Computed values

Y5ScWO12 [P1] by PBEsol => computed band gap 3.19 eV
rhombohedral In2Er2S [R-3m] by SevenNet-l3i5 (machine-learned potential) => bulk modulus 63 GPa